Simulation summary

According to DFT-HSE06, the Cr_Ti defect in rutile (TiO2) (charge +1, spin 1/2, about C1 symmetry, nucleus: Cr with 6 O at 1.62 to 2.25 Å, part of the defect and with the most spin) (remark: not checked against measurements) has a nuclear quadrupole coupling e²qQ/h of ⁵³Cr of -41.0 MHz and a η of 0.04.
According to DFT-HSE06, Cr on Si's site in Si2N2O (Cmc21) (charge -2, spin 2, about C1 symmetry, nucleus: Cr with 1 O at 1.90 Å and 3 N at 1.97 to 2.10 Å, part of the defect and with the most spin) (remark: not checked against measurements; the sign means little, as η is near 1) has a nuclear quadrupole coupling e²qQ/h of ⁵³Cr of 16.3 MHz and a η of 0.93.